Computed values

AlHF2 adsorbed on the Mo(110) surface | detailed balance with unit sticking on optB88-vdW//rev-vdW-DF2 (remark: the same calculation in rev-vdW-DF2 missed its lab check on binding energies; a bond is so stretched that an adsorbate may be little more than its pieces) | base-10 logarithm of the desorption rate constant in s⁻¹ at 200 °C -8.4 | base-10 logarithm of the desorption rate constant in s⁻¹ at 300 °C -4.1 | base-10 logarithm of the desorption rate constant in s⁻¹ at 400 °C -1.1
cyclo[CH(SiH3)CHCHCHCH] adsorbed on Si-terminated MnP-type RhSi(011) (axes b < a < c) | detailed balance with unit sticking on optB88-vdW//rev-vdW-DF2 (remark: the same calculation in rev-vdW-DF2 missed its lab check on binding energies; a pose with a barely broken bond is lower; some starts fell apart, so it may be short-lived) | base-10 logarithm of the desorption rate constant in s⁻¹ at 200 °C 2.0 | base-10 logarithm of the desorption rate constant in s⁻¹ at 300 °C 5.1 | base-10 logarithm of the desorption rate constant in s⁻¹ at 400 °C 7.2
I adsorbed atomically on PtSi(011) with Si termination (axes b < a < c) | detailed balance with unit sticking on optB88-vdW//rev-vdW-DF2 (remark: the same calculation in rev-vdW-DF2 missed its lab check on binding energies) | base-10 logarithm of the desorption rate constant in s⁻¹ at 200 °C -14.6 | base-10 logarithm of the desorption rate constant in s⁻¹ at 300 °C -9.6 | base-10 logarithm of the desorption rate constant in s⁻¹ at 400 °C -6.1
CO adsorbed on Si-terminated C49-TiSi2(021) (axes a < c < b) | detailed balance with unit sticking on rev-vdW-DF2 (remark: this method missed its lab check on binding energies) | base-10 logarithm of the desorption rate constant in s⁻¹ at 200 °C 4.5 | base-10 logarithm of the desorption rate constant in s⁻¹ at 300 °C 6.4 | base-10 logarithm of the desorption rate constant in s⁻¹ at 400 °C 7.7
CHCNH2 on Ni/Si-terminated NiSi(111) | detailed balance with unit sticking on RPBE//rev-vdW-DF2 (remark: the same calculation in rev-vdW-DF2 missed its lab check on binding energies) | base-10 logarithm of the desorption rate constant in s⁻¹ at 200 °C -6.9 | base-10 logarithm of the desorption rate constant in s⁻¹ at 300 °C -2.5 | base-10 logarithm of the desorption rate constant in s⁻¹ at 400 °C 0.6
CH3I on Al-terminated θ-CuAl2(001) | detailed balance with unit sticking on r2SCAN+rVV10//rev-vdW-DF2 (remark: the same calculation in rev-vdW-DF2 missed its lab check on binding energies) | base-10 logarithm of the desorption rate constant in s⁻¹ at 200 °C 9.6 | base-10 logarithm of the desorption rate constant in s⁻¹ at 300 °C 10.4 | base-10 logarithm of the desorption rate constant in s⁻¹ at 400 °C 10.9
HCN on Co/Si-terminated CoSi(100) | detailed balance with unit sticking on rev-vdW-DF2 (remark: this method missed its lab check on binding energies) | base-10 logarithm of the desorption rate constant in s⁻¹ at 200 °C 3.6 | base-10 logarithm of the desorption rate constant in s⁻¹ at 300 °C 5.8 | base-10 logarithm of the desorption rate constant in s⁻¹ at 400 °C 7.4
SiCl2 adsorbed on the (111) facet of CoSi2 with Si as the terminating layer | detailed balance with unit sticking on optB88-vdW//rev-vdW-DF2 (remark: the same calculation in rev-vdW-DF2 missed its lab check on binding energies) | base-10 logarithm of the desorption rate constant in s⁻¹ at 200 °C -5.4 | base-10 logarithm of the desorption rate constant in s⁻¹ at 300 °C -1.5 | base-10 logarithm of the desorption rate constant in s⁻¹ at 400 °C 1.1
cyclo-C(CHCH3)CHCHCHCH adsorbed on Ni(111) | detailed balance with unit sticking on rev-vdW-DF2 (remark: this method missed its lab check on binding energies) | base-10 logarithm of the desorption rate constant in s⁻¹ at 200 °C -11.2 | base-10 logarithm of the desorption rate constant in s⁻¹ at 300 °C -6.0 | base-10 logarithm of the desorption rate constant in s⁻¹ at 400 °C -2.3
Al(CH3)ClF adsorbed on the (110) facet of Al3Ti with Al as the terminating layer | detailed balance with unit sticking on r2SCAN+rVV10//rev-vdW-DF2 (remark: the same calculation in rev-vdW-DF2 missed its lab check on binding energies) | base-10 logarithm of the desorption rate constant in s⁻¹ at 200 °C -3.1 | base-10 logarithm of the desorption rate constant in s⁻¹ at 300 °C 0.5 | base-10 logarithm of the desorption rate constant in s⁻¹ at 400 °C 2.9
CH3CCH adsorbed on the Rh(211) surface | detailed balance with unit sticking on rev-vdW-DF2 (remark: this method missed its lab check on binding energies) | base-10 logarithm of the desorption rate constant in s⁻¹ at 200 °C -14.9 | base-10 logarithm of the desorption rate constant in s⁻¹ at 300 °C -9.2 | base-10 logarithm of the desorption rate constant in s⁻¹ at 400 °C -5.3
C2H4 on Al/Co-terminated CoAl(110) | detailed balance with unit sticking on optB88-vdW//rev-vdW-DF2 (remark: the same calculation in rev-vdW-DF2 missed its lab check on binding energies) | base-10 logarithm of the desorption rate constant in s⁻¹ at 200 °C 4.0 | base-10 logarithm of the desorption rate constant in s⁻¹ at 300 °C 6.3 | base-10 logarithm of the desorption rate constant in s⁻¹ at 400 °C 7.8
HN(CH3)2/TiSi(210) adsorption system (Si-terminated surface, crystal axes chosen so that b < c < a) | detailed balance with unit sticking on RPBE//rev-vdW-DF2 (remark: the same calculation in rev-vdW-DF2 missed its lab check on binding energies) | base-10 logarithm of the desorption rate constant in s⁻¹ at 200 °C 11.2 | base-10 logarithm of the desorption rate constant in s⁻¹ at 300 °C 12.1 | base-10 logarithm of the desorption rate constant in s⁻¹ at 400 °C 12.8
MoOI adsorbed on the Si-terminated (112) surface of tetragonal MoSi2 | detailed balance with unit sticking on RPBE//rev-vdW-DF2 (remark: the same calculation in rev-vdW-DF2 missed its lab check on binding energies) | base-10 logarithm of the desorption rate constant in s⁻¹ at 200 °C -29.9 | base-10 logarithm of the desorption rate constant in s⁻¹ at 300 °C -21.4 | base-10 logarithm of the desorption rate constant in s⁻¹ at 400 °C -15.5
SiI4 adsorbed on the (110) facet of Mo3Si with Si as the terminating layer | detailed balance with unit sticking on rev-vdW-DF2 (remark: this method missed its lab check on binding energies; some starts fell apart, so it may be short-lived) | base-10 logarithm of the desorption rate constant in s⁻¹ at 200 °C -9.3 | base-10 logarithm of the desorption rate constant in s⁻¹ at 300 °C -4.8 | base-10 logarithm of the desorption rate constant in s⁻¹ at 400 °C -1.6
CH3NCH2 adsorbed on the (10-12) facet of NbSi2 with Si as the terminating layer | detailed balance with unit sticking on RPBE//rev-vdW-DF2 (remark: the same calculation in rev-vdW-DF2 missed its lab check on binding energies) | base-10 logarithm of the desorption rate constant in s⁻¹ at 200 °C 9.8 | base-10 logarithm of the desorption rate constant in s⁻¹ at 300 °C 11.3 | base-10 logarithm of the desorption rate constant in s⁻¹ at 400 °C 12.3
H2 adsorbed on the Ru(10-15) surface | detailed balance with unit sticking on optB88-vdW//rev-vdW-DF2 (remark: the same calculation in rev-vdW-DF2 missed its lab check on binding energies) | base-10 logarithm of the desorption rate constant in s⁻¹ at 200 °C 8.6 | base-10 logarithm of the desorption rate constant in s⁻¹ at 300 °C 9.5 | base-10 logarithm of the desorption rate constant in s⁻¹ at 400 °C 10.1
MoOCl2 adsorbed on the (110) facet of Mo5Si3 with Si as the terminating layer | detailed balance with unit sticking on RPBE//rev-vdW-DF2 (remark: the same calculation in rev-vdW-DF2 missed its lab check on binding energies) | base-10 logarithm of the desorption rate constant in s⁻¹ at 200 °C -3.6 | base-10 logarithm of the desorption rate constant in s⁻¹ at 300 °C 0.5 | base-10 logarithm of the desorption rate constant in s⁻¹ at 400 °C 3.3
CH2CHCHCH2 adsorbed on N/Ti-terminated TiN(100) | detailed balance with unit sticking on r2SCAN+rVV10//rev-vdW-DF2 (remark: the same calculation in rev-vdW-DF2 missed its lab check on binding energies) | base-10 logarithm of the desorption rate constant in s⁻¹ at 200 °C 1.7 | base-10 logarithm of the desorption rate constant in s⁻¹ at 300 °C 4.5 | base-10 logarithm of the desorption rate constant in s⁻¹ at 400 °C 6.4
Mo(PF3)6 adsorbed on Mo/N-terminated β-Mo2N(001) | detailed balance with unit sticking on r2SCAN+rVV10//rev-vdW-DF2 (remark: the same calculation in rev-vdW-DF2 missed its lab check on binding energies) | base-10 logarithm of the desorption rate constant in s⁻¹ at 200 °C 9.1 | base-10 logarithm of the desorption rate constant in s⁻¹ at 300 °C 10.5 | base-10 logarithm of the desorption rate constant in s⁻¹ at 400 °C 11.6
Ni(acac)2 adsorbed on Al/Ni-terminated NiAl(110), acac: acetylacetonate | detailed balance with unit sticking on rev-vdW-DF2 (remark: this method missed its lab check on binding energies) | base-10 logarithm of the desorption rate constant in s⁻¹ at 200 °C -0.8 | base-10 logarithm of the desorption rate constant in s⁻¹ at 300 °C 2.4 | base-10 logarithm of the desorption rate constant in s⁻¹ at 400 °C 4.6
Al(C2H5)2Cl on Al/Rh-terminated RhAl(110) | detailed balance with unit sticking on rev-vdW-DF2 (remark: this method missed its lab check on binding energies) | base-10 logarithm of the desorption rate constant in s⁻¹ at 200 °C 0.2 | base-10 logarithm of the desorption rate constant in s⁻¹ at 300 °C 3.4 | base-10 logarithm of the desorption rate constant in s⁻¹ at 400 °C 5.6
SiH3OH adsorbed on Ru/Si-terminated CsCl-type RuSi(110) | detailed balance with unit sticking on optB88-vdW//rev-vdW-DF2 (remark: the same calculation in rev-vdW-DF2 missed its lab check on binding energies) | base-10 logarithm of the desorption rate constant in s⁻¹ at 200 °C 0.8 | base-10 logarithm of the desorption rate constant in s⁻¹ at 300 °C 3.6 | base-10 logarithm of the desorption rate constant in s⁻¹ at 400 °C 5.6
AlH2I on Al/Ir-terminated IrAl(110) | detailed balance with unit sticking on RPBE//rev-vdW-DF2 (remark: the same calculation in rev-vdW-DF2 missed its lab check on binding energies; a bond is so stretched that an adsorbate may be little more than its pieces) | base-10 logarithm of the desorption rate constant in s⁻¹ at 200 °C -15.4 | base-10 logarithm of the desorption rate constant in s⁻¹ at 300 °C -9.9 | base-10 logarithm of the desorption rate constant in s⁻¹ at 400 °C -6.0